crystal; system; method; remark; smallest eigenvalue of the static dielectric tensor; intermediate principal component of the diagonalized static dielectric tensor; max. principal static k-value
TiO2:Gd,H (rutile, 1 Gd_Ti + 1 H_i in 16 f.u.); lowest in energy of the configurations sampled, zero-stress P1 structure, undistorted rutile axes a ≤ b, monodomain at 0 K with strain held fixed; GGA-PBEsol; "the same calculation in r2SCAN+rVV10 missed its lab check; the rutile cell can't hold a distortion that may lower it; the cell is polar, so this may be a frozen ferroelectric's response; undoped rutile TiO2 comes out much too soft"; 128; 195; 263